Task: estimate the PBEsol result for a (001)-oriented surface of cubic nickel (Fm-3m, #225) (10.6 Å film) (remark: doubtful).
Answer: net magnetic moment μ 0.65 μ_B/atom

Q: What does r2SCAN give for a (100)-cut slab of manganese phosphide (about 8 Å thick, with As for the outermost P)?
A: The net magnetic moment μ is 1.20 μ_B/atom.

Q: What does PBEsol give for a (11-20)-oriented surface of rhombohedral MgNiO2 (R-3m, #166) (8.9 Å film)?
A: The net magnetic moment μ is 0.42 μ_B/atom.

Task: estimate the PBEsol result for a (010)-oriented surface of orthorhombic Fe5Ni (Cmmm, #65) (5.9 Å film).
Answer: net magnetic moment μ 2.27 μ_B/atom